DFT results

| Compound | Space group | Method | Result |
|---|---|---|---|
| MgRu₂Ga₂ | P4/mbm | r²SCAN | Ru 4d PDOS at E_F (states/eV/Ru atom) 0.68; Ga 4s PDOS at E_F (states/eV/Ga atom) 0.011; Ga 4p PDOS at E_F (states/eV/Ga atom) 0.14 |
| MnPt5As | P4/mmm | r²SCAN | Mn 3d PDOS at E_F (states/eV/Mn atom) 0.19; Pt 5d PDOS at E_F (states/eV/Pt atom) 0.39; As 4s PDOS at E_F (states/eV/As atom) 0.037; As 4p PDOS at E_F (states/eV/As atom) 0.23 |